First-principles data

formula & symmetry & case & functional & remark & result \\
\hline
rock-salt TiN & Fm-3m & (001) surface, 4.2 Å film & GGA-PBE & - & density of electronic states g(E) within roughly 0.2 eV on either side of the Fermi level 0.562 states/eV per atom \\
FeB-type HfSi(0 1 0) surface & - & 3.8 Å thick film & rev-vdW-DF2 & - & density of electronic states g(E) within roughly 0.2 eV on either side of the Fermi level 0.577 states/eV per atom \\
CuCrSe2 & R3m & (11-20) surface, 7.3 Å film & LDA & doubtful & density of electronic states g(E) within roughly 0.2 eV on either side of the Fermi level 0.303 states/eV per atom; spin polarization around the Fermi energy 49.67 % \\
Ti$_2$CoPtSi$_2$(0 1 0) surface & P2$_1$/m, no. 11 & 3.7 Å thick film & GGA-PBEsol & - & density of electronic states g(E) within roughly 0.2 eV on either side of the Fermi level 0.735 states/eV per atom \\
Ag2Al5 & R-3m & (11-20) surface, 4.3 Å film & r²SCAN & doubtful: the cells may differ in a second way, such as a distortion that only some of them made, so their differences needn't come from the stated change & density of electronic states g(E) within roughly 0.2 eV on either side of the Fermi level 0.315 states/eV per atom \\
CaLi2 & - & (10-10) film, about 11 Å thick, with Ba for the outermost Ca & r2SCAN+SOC & - & density of electronic states g(E) within roughly 0.2 eV on either side of the Fermi level 0.740 states/eV per atom \\
hcp Lu(0001) surface & - & 16.4 Å thick film & GGA-PBE & - & density of electronic states g(E) within roughly 0.2 eV on either side of the Fermi level 2.174 states/eV per atom \\
SbAs(11$\bar{2}$0) surface & R3m, no. 160 & 18.3 Å thick film & LDA & - & density of electronic states g(E) within roughly 0.2 eV on either side of the Fermi level 0.203 states/eV per atom \\
Fe2P-type Pt2Ge & P-62m & (10-10) surface, 11.9 Å film & PW91 & - & density of electronic states g(E) within roughly 0.2 eV on either side of the Fermi level 0.322 states/eV per atom \\
PtCrSb$_2$ & - & (10-10) film, ca. 7 Å thick, outermost antimony exchanged for bismuth & GGA-PBEsol & - & density of electronic states g(E) within roughly 0.2 eV on either side of the Fermi level 0.535 states/eV per atom; spin polarization around the Fermi energy 23.22 %; maximum spin magnetic moment on a single atom 2.962 Bohr magnetons \\
hcp Ag(0001) surface & - & 14.5 Å thick film & SCC-DFTB (tight binding) & - & density of electronic states g(E) within roughly 0.2 eV on either side of the Fermi level 0.360 states/eV per atom \\
WMo(0 1 0) surface & Cmme, no. 67 & 8.9 Å thick film & LDA & - & density of electronic states g(E) within roughly 0.2 eV on either side of the Fermi level 0.821 states/eV per atom \\